Mo substituting for Co at the Σ5 (310)[001] symmetric tilt grain boundary in fluorite CoSi2, one solute atom per 0.89 nm² | r2SCAN meta-GGA (remark: not checked against measurements; a lower, rearranged form isn't counted; the host has moments that may be an artifact; the fracture surfaces are metastable) | Rice-Wang change in the work of separation per solute atom (negative if embrittling) (solute at its most stable site on either fracture surface) -0.36 eV | change in the work of separation per area (solute at its most stable site on either fracture surface) -0.06 J/m² | free-surface segregation energy from its most stable form, off the lattice sites beside an empty Co site, in bulk CoSi2 (negative if bound) (solute at its most stable site on either fracture surface) -2.50 eV
initially bare hexagonal La₂O₃(0001) after adsorption of 1.7 HF per nm², surface unit cell of 1.20 nm² | r2SCAN+rVV10 (remark: a rebuilt layer, which a real surface needn't reach) | mean Bader charge (added F bonded to 3 La, with at least one of those over 0.6 Å above it) -0.85 e | mean F-La bond length (added F bonded to 3 La, with at least one of those over 0.6 Å above it) 2.572 Å
gas-phase reaction Ta(SiH3)F4 → TaF4 + SiH3 | a collision-limit estimate on CCSD(T)//PBE0-D3(BJ) (remark: not checked against measurements) | log10 of an upper bound on the high-pressure rate constant in s⁻¹ (200 °C) -7.0 | log10 of an upper bound on the high-pressure rate constant in s⁻¹ (300 °C) -2.7 | log10 of an upper bound on the high-pressure rate constant in s⁻¹ (400 °C) 0.4
V_O near the SiO₂/Si₀.₅Ge₀.₅(001) interface, Si₀.₅Ge₀.₅ strained to Si, 2.0 Å into the amorphous SiO2 from interface 1, total charge +1, reaction: among the atoms of Si-H-Si, a step that breaks Si-H and forms Si-Si and O-H | HISS (remark: one path at one site in one model; a more direct path may be much lower; the products have a lower arrangement; not checked against measurements) | reverse barrier 1.88 eV
ordered Mg₀.₅Zn₀.₅O (space group Pmc2₁, No. 26), interstitial Ar, ordered alloy | HSE06 hybrid DFT | distance from the Ar atom to its nearest neighbour, Mg (charge 0) 2.23 Å
C (space group Fd-3m), vanadium (V, which isn't a vacancy) on C's site, charge 0, spin 1/2, about D2d symmetry, nucleus: C with 4 C at 1.54 to 1.56 Å, 2.96 Å from the atom with the most spin, mean of 8 alike | r2SCAN on HSE06 geometries | net spin on the atom (in its Voronoi cell) 0.001 electrons
Ir(111) surface with a 1/4 ML (2×2) oxygen overlayer in fcc hollow sites, C atom (bonded to 3 H and N; C-N 1.35 Å; one of 2 alike) of intact adsorbed ZrCp(NMe2)3, coverage 0.98 × 10¹⁴ cm⁻² | PBEsol ΔSCF on r2SCAN+rVV10 geometries (remark: not checked against measurements) | core-level C 1s binding-energy shift (relative to C bonded to 3 H and N in gaseous ZrCp(NMe2)3, after adding the adsorbate-free surface's work function) -0.35 eV
a Ge dangling bond (backed by three Si) near the interface of SiO2 on relaxed Si0.75Ge0.25(001), 0.5 Å into the Si0.75Ge0.25 from interface 2, total charge 0, reaction: Ge• + HF → Ge-F + H | r2SCAN+rVV10 + transition-state theory with a kT/h prefactor (remark: one path at one site in one model; the released atom ends up bonded, not free; not checked against measurements) | log10 of the zero-point-corrected forward rate per second (at 125 °C) -1.4 | log10 of the zero-point-corrected forward rate per second (at 400 °C) 4.7
GaAs, W on the Ga site, total magnetic moment 2 μB for q = +1 and 1 μB for q = 0 | r2SCAN meta-GGA (remark: the spin is unsure; such energies were too low in their lab check) | vertical emission energy if radiative (electron capture at charge +1) 0.13 eV | vertical photoionization energy (electron release from charge 0) 0.26 eV | vertical emission energy if radiative (hole capture at charge 0) 0.70 eV | vertical photoionization energy (hole release from charge +1) 0.83 eV
2×1-reconstructed Si(100) slab with both atoms of every dimer singly F-terminated, C atom (in C5H2F6O2; bonded to O and 2 C) of reacted hexafluoroacetylacetone (enol) (inserted into a surface Si-Si bond), coverage 0.85 × 10¹⁴ cm⁻² | HSE06 ΔSCF on r2SCAN+rVV10 geometries (remark: its lab check passed, but had no case like this; other products may be lower) | core-level C 1s binding energy (from the vacuum level of the adsorbate-free surface, calibrated to one measured line) 292.65 eV
C54-TiSi₂(111) surface step Si₂Cl₆(a) → SiCl₂SiCl₃(a) + Cl(a) (Si-terminated, 3.7 CH₃CH(CH₃)O/nm² preadsorbed), 1.36 nm² surface supercell | harmonic transition-state theory on optB88-vdW//rev-vdW-DF2 (remark: the same calculation in rev-vdW-DF2 missed its lab check on clean surfaces' barriers; the surface itself rearranges; the barrier may be too low, as DFT didn't follow the whole path; may be too fast, as any rise to the separated fragments isn't counted) | log10 of the forward rate constant in s⁻¹ (200 °C) 5.2 | log10 of the forward rate constant in s⁻¹ (300 °C) 6.6 | log10 of the forward rate constant in s⁻¹ (400 °C) 7.6 | log10 of the reaction probability per collision from the gas (300 °C, if the layer doesn't block it) -3.7
Na-doped monoclinic ZrO₂ (P21/c) with Na on 6.25% of cation sites and charge-compensating vacancies on 4.69% of O sites, cell and ions relaxed to zero stress, single Zr₃₀Na₂O₆₁ SQS cell | GGA-PBEsol (remark: not checked against measurements) | energy relative to the polar Pca21 phase -54.3 meV per formula unit
the aqueous cleavage of the Si-Ge bond of SiF3-Ge(GeH3)3 (a cluster model of SiGe) by HF2⁻, 3 further explicit waters, etchant at 1 mol/L, associative path | ωB97M-V/SMD//B3LYP-D4 (remark: this method missed its lab check; rough, as its top isn't a saddle; ωB97M-V's barriers for Ge and SiGe are far above those from measured etch rates) | Gibbs energy barrier at 25 °C (largest rise from the reactants or any minimum reached first) 31.1 kJ/mol | log10 of the Eyring rate per bond in s⁻¹ (25 °C, 1 mol/L of etchant) 7.3 | log10 of the second-order Eyring rate constant per bond in L mol⁻¹ s⁻¹ (25 °C, dilute limit) 7.3
HBr adsorbed on bare TiC(100), coverage 0.82 per nm², intact | r2SCAN+rVV10 (remark: this method missed its lab check; at best metastable, as a reacted form is lower in r2SCAN+rVV10) | adsorption energy (negative if bound) -0.33 eV
breaking of the Hf-O bond in a cluster model of HfO₂, Hf(OH)₃-OHf(OH)₃, on reaction with F⁻ in the aqueous phase, 6 additional explicit H₂O, etchant at 1 mol L⁻¹, path starting with binding of the new group at the metal center | ωB97M-V/SMD//B3LYP-D4 (remark: this method missed its lab check; includes the metal's uptake of water; the metal may hold too few waters; forms with a further bridge, which can be much lower, were left out) | Gibbs energy of the reactant complex relative to the separated reactants (25 °C) -125.1 kJ/mol | Gibbs energy of the first transition state relative to the separated reactants (Hf-F forms, 25 °C) -95.0 kJ/mol | Gibbs energy of the intermediate relative to the separated reactants (with the bond whole and a new group other than water on the metal, 25 °C) -152.2 kJ/mol | Gibbs energy of the second transition state relative to the separated reactants (Hf-O breaks, 25 °C) -104.8 kJ/mol | Gibbs energy of the product complex relative to the separated reactants (25 °C) -140.2 kJ/mol
an In dangling bond (backed by two As and two O) with added H near the interface of Al2O3 on In-terminated InAs(001), 1.0 Å into the InAs from interface 1, the upper cation-terminated (001) face of InAs against Al2O3 | HSE06 hybrid DFT (remark: one site in one model; a lower structure may be missing; a form with H as a separate proton is probably lower; not checked against measurements) | binding energy (positive if bound) relative to interstitial H 7.0 Å into the InAs (Fermi level at the VBM of InAs) -1.4 eV | binding energy (positive if bound) relative to interstitial H 7.0 Å into the InAs (Fermi level at mid-gap of InAs) -1.16 eV
H interstitial in amorphous In-Al-O (In:Al = 2:1), in charge state -1, bonded as H–O(In)3 with O–In distances 2.10, 2.39, 2.49 Å, next O 1.93 Å from H | r2SCAN meta-GGA (remark: a learned potential made the glass; this method's wavenumbers just missed their lab check) | harmonic O-H stretch wavenumber 3339 cm-1 | O-H bond length 0.985 Å | Bader charge of H 0.59 e
pristine anatase TiO₂(101), F atom (bonded to C, and to Ti of the surface) of intact adsorbed hexafluoroacetylacetone (enol), coverage 0.86 × 10¹⁴ cm⁻² | HSE06 ΔSCF on r2SCAN+rVV10 geometries (remark: its lab check passed, but had no case like this; at best metastable, as a reacted form is lower) | core-level F 1s binding energy (from the vacuum level of the adsorbate-free surface, calibrated to one measured line) 692.93 eV
rutile SnO₂, pair made of Al on the Sn site and Zn on the Sn site, charge -2, spin 1/2, about Cs symmetry, nucleus: O with 1 Al at 2.01 Å and 1 Sn at 2.15 Å, with the most spin | DD-PBE0 on HSE06 geometries | isotropic ¹⁷O hyperfine coupling a -51.3 MHz | axial ¹⁷O hyperfine coupling b (A∥ = a + 2b) -134 MHz | quadrupole coupling eQVzz/h of ¹⁷O -14.3 MHz | net spin on the atom (in its Voronoi cell) 0.921 electrons
aqueous [Cd(C2H3N3)2(H2O)4]²⁺, octahedral, singlet, ligand bound by 2 ring N, protonated at ring N ×2; ligand, in any protonation state: 1,2,4-triazole | B3LYP-D4/C-PCM with no outer waters | highest harmonic wavenumber 3830 cm-1
clean TiN(100) surface, one impact of a neutral 5 eV O atom, incident along the normal, aimed at a point 0.1 Å from the highest Ti atom, on a line that passes 0.10 Å from Ti 0.2 Å below the top and 0.10 Å from N 2.2 Å below the top, slab at 0 K, at the moment of the greatest force on the projectile | RPBE on r2SCAN geometries (remark: not checked against measurements; one trajectory, not a mean) | potential energy (relative to the slab at rest and the projectile far away) 5.17 eV
Si2N2O (space group Cmc21), Ni on Si's site, charge +1, spin 5/2, about C1 symmetry | PBEsol on HSE06 geometries | net spin on all the N atoms 2.46 electrons | net spin on all the Ni atoms 1.90 electrons | net spin on all the O atoms 0.53 electrons | net spin on all the Si atoms 0.11 electrons
free monolayer of h-BN, one impact of a neutral 25 eV Ne atom, incident along the normal, aimed at a point 0.1 Å from the highest B atom, on a line that passes 0.10 Å from B at the top and 1.38 Å from N at the top, slab at 0 K, depths below the host's highest atom, negative above it | r2SCAN molecular dynamics (remark: one trajectory, not a mean) | kinetic energy of the projectile (at 0.8 fs) 25.00 eV | kinetic energy of the projectile (at 5 fs) 24.82 eV | kinetic energy of the projectile (at 9.3 fs) 23.21 eV | kinetic energy of the projectile (at 14.5 fs) 11.98 eV | kinetic energy of the projectile (at 16.4 fs) 4.63 eV | kinetic energy of the projectile (at 34.2 fs) 1.56 eV
a-InGaZnO₄ with 6.9 surface OH sites per nm², band of the rock of SiH2 bonded to two O (mixed with the skeletal bend at SiH2 bonded to two O; one mode per cell) at the reacting site after the step O-SiH2(NEt2)* + H2O → O-SiH2(OH)* + HNEt2 (earlier: SiH2(NEt2)2 binds at O-H and loses NEt2 as HNEt2), 1.2 nm² supercell | GGA-PBEsol (remark: such values missed their lab check in r2SCAN+rVV10; one small patch, and a learned potential made the glass; the product may have lower forms) | harmonic wavenumber 704 cm-1